compound; space group; functional; volume per atom [Å^3/atom]
BeGaAsTe; Pmn2₁, orthorhombic; r²SCAN; 22.7